Crystal; Space group; System; Method; Remark; Result; observed
BaNiSn3; I4mm; on the lattice of SrNiSn3; PBEsol; -; "resistivity from phonons at 300 K (in the basal plane) 16.10 μΩ cm; resistivity from phonons at 300 K (along c) 22.92 μΩ cm; electron-phonon coupling constant λ 0.276; electrons' mean free path at 300 K 11.58 nm"; -
Sr5Ga; P4/mmm; on the lattice of Ca5Ga; PBEsol; -; "resistivity from phonons at 300 K (in the basal plane) 60.18 μΩ cm; electron-phonon coupling constant λ 0.324; electrons' mean free path at 300 K 4.177 nm"; -
ordered Ba0.75Sr0.25; P-6m2; -; PBEsol; doubtful; "resistivity from phonons at 300 K (in the basal plane) 103.2 μΩ cm; resistivity from phonons at 300 K (along c) 123.5 μΩ cm; electron-phonon coupling constant λ 0.427; electrons' mean free path at 300 K 3.389 nm"; -
NbMoAg2Al4; P-4m2; on the lattice of NbMoCu2Al4; r2SCAN; -; "resistivity from phonons at 300 K (in the basal plane) 39.73 μΩ cm; resistivity from phonons at 300 K (along c) 40.69 μΩ cm; electron-phonon coupling constant λ 0.610; electrons' mean free path at 300 K 4.203 nm"; -
ZrN; R3m; -; r2SCAN; doubtful; "resistivity from phonons at 300 K (in the basal plane) 53.22 μΩ cm; resistivity from phonons at 300 K (along c) 90.10 μΩ cm; electron-phonon coupling constant λ 0.168; electrons' mean free path at 300 K 11.90 nm"; "ZrN (Fm-3m): electron–phonon coupling constant 0.67; ZrN (cubic, Fm-3m): resistivity 21.1 μΩ cm; ZrN (fcc, Fm-3m): resistivity 21 μΩ cm"
Mg2B; R-3m; -; r2SCAN; -; "resistivity from phonons at 300 K (in the basal plane) 5.647 μΩ cm; resistivity from phonons at 300 K (along c) 9.638 μΩ cm; electron-phonon coupling constant λ 0.268; electrons' mean free path at 300 K 21.88 nm"; -
hcp Rh; -; at 12 GPa; r2SCAN; -; "resistivity from phonons at 300 K (in the basal plane) 8.916 μΩ cm; resistivity from phonons at 300 K (along c) 5.911 μΩ cm; electron-phonon coupling constant λ 0.490; electrons' mean free path at 300 K 5.611 nm"; "Rh (Fm-3m) at ambient pressure: resistivity 4.7 μΩ cm (293 K, pure, annealed), electron–phonon coupling constant 0.27 (empirical, from tunnelling, Tc and specific heat); Rh (phase not stated) at ambient pressure: resistivity 4.3 μΩ cm (293 K, soft)"
ordered ZrW0.5Mo1.5; R-3m; -; r2SCAN; -; "resistivity from phonons at 300 K (in the basal plane) 12.40 μΩ cm; resistivity from phonons at 300 K (along c) 13.08 μΩ cm; electron-phonon coupling constant λ 0.269; electrons' mean free path at 300 K 11.01 nm"; -
MgCu6In; P-6m2; -; r2SCAN; -; "resistivity from phonons at 300 K (in the basal plane) 7.503 μΩ cm; resistivity from phonons at 300 K (along c) 4.670 μΩ cm; electron-phonon coupling constant λ 0.305; electrons' mean free path at 300 K 16.94 nm"; -
Ba2MgCu; R3m; on the lattice of Ba2MgPd; PBEsol; -; "resistivity from phonons at 300 K (in the basal plane) 41.18 μΩ cm; resistivity from phonons at 300 K (along c) 84.94 μΩ cm; electron-phonon coupling constant λ 0.439; electrons' mean free path at 300 K 4.442 nm"; -
TiW; I4/mmm; -; PBEsol; -; "resistivity from phonons at 300 K (in the basal plane) 32.87 μΩ cm; resistivity from phonons at 300 K (along c) 63.52 μΩ cm; electron-phonon coupling constant λ 0.974; electrons' mean free path at 300 K 1.990 nm"; -
IrRu; R-3m; -; PBEsol; -; "resistivity from phonons at 300 K (in the basal plane) 5.899 μΩ cm; resistivity from phonons at 300 K (along c) 6.217 μΩ cm; electron-phonon coupling constant λ 0.495; electrons' mean free path at 300 K 7.371 nm"; -
Zr3Cu4Si2; P-62m; on the lattice of Zr3Cu4Ge2; r2SCAN; doubtful; "resistivity from phonons at 300 K (in the basal plane) 91.53 μΩ cm; resistivity from phonons at 300 K (along c) 73.57 μΩ cm; electron-phonon coupling constant λ 0.401; electrons' mean free path at 300 K 4.276 nm"; -
Nb4C3; I4/mmm; -; PBEsol; -; "resistivity from phonons at 300 K (in the basal plane) 34.98 μΩ cm; resistivity from phonons at 300 K (along c) 87.33 μΩ cm; electron-phonon coupling constant λ 0.670; electrons' mean free path at 300 K 4.076 nm"; -
TaNb3C2N2; P3m1; -; r2SCAN; -; "resistivity from phonons at 300 K (in the basal plane) 25.45 μΩ cm; resistivity from phonons at 300 K (along c) 71.71 μΩ cm; electron-phonon coupling constant λ 0.537; electrons' mean free path at 300 K 3.940 nm"; -
LaNi2Ga; R-3m; on the lattice of LaNi2Si; PBEsol; -; "resistivity from phonons at 300 K (in the basal plane) 21.86 μΩ cm; resistivity from phonons at 300 K (along c) 47.20 μΩ cm; electron-phonon coupling constant λ 0.659; electrons' mean free path at 300 K 4.280 nm"; -